Ca and Ti co-doped wurtzite AlN (16.7% and 16.7% of cation sites, respectively), (0001) film at -3% biaxial strain, one quasi-random Al32Ca8Ti8N48 cell, lowest unconstrained path found for polarization reversal in 48 formula units / HSE06 on r2SCAN+rVV10 geometries / calculated bandgap (at the transition state): 2.6 eV
Ca/Ge co-doped zinc-blende AlN (25% Ca and 25% Ge, as fractions of cation sites), stress-free, one quasi-random Al24Ca12Ge12N48 cell / HSE06 on r2SCAN+rVV10 geometries (remark: this method missed its lab check) / calculated bandgap (counting any defect levels): 2.3 eV